wurtzite gallium mononitride, (P_{N} + Fe_{Ga}) complex, charge -1, spin 2, about Cs symmetry, nucleus: Ga with 3 N at 1.95 Å and 1 P at 2.20 Å, 3.75 Å from the atom with the most spin by r2SCAN on HSE06 geometries (remark: the isotropic part lacks core polarization; in a test radical the isotropic part was over 25% off the all-electron value) → isotropic ⁶⁹Ga hyperfine coupling a -15.0 MHz, axial ⁶⁹Ga hyperfine coupling b (A∥ = a + 2b) 0.29 MHz
beta-gallia, (Liᵢ + C_{O}) complex, charge 0, spin 1/2, on the O site with 4 Ga at a mean 2.01 Å, about C1 symmetry, nucleus: Ga with 3 O at 1.82 to 1.94 Å, 1 C at 1.92 Å and 1 Li at 2.33 Å, 1.92 Å from the atom with the most spin by r2SCAN on HSE06 geometries (remark: this charge is never the stable one; the isotropic part lacks core polarization; in a test radical the isotropic part was over 25% off the all-electron value) → isotropic ⁶⁹Ga hyperfine coupling a -142 MHz, axial ⁶⁹Ga hyperfine coupling b (A∥ = a + 2b) 4.50 MHz